Simulation summary

We ran r2SCAN on Ag9 Au17 Bi1 in Imm2 and found that its magnetic moment is 0.00 μB/atom.
When Co5 Rh6 Si1 in P4/mmm is calculated with r2SCAN, the magnetic moment is 1.31 μB/atom.
We ran r²SCAN+rVV10 on AgIn(CO3)2 in P63/m and found that its magnetic moment is 0.00 μB/atom.
When Lu3O3(OH)Se in R-3m is calculated with optB86b-vdW, the magnetic moment is 0.00 μB/atom.
When BiIn(BO3)2 in R-3 is calculated with HSE06, the magnetic moment is 0.00 μB/atom.
When Ni5 O8 Pt1 in P4332 is calculated with r2SCAN, the magnetic moment is 0.00 μB/atom.
When Al8 Cu1 O48 Y23 in P1 is calculated with r2SCAN, the magnetic moment is 0.00 μB/atom.
When Mg1 Sr1 Te2 in R-3m is calculated with r2SCAN, the magnetic moment is 0.00 μB/atom.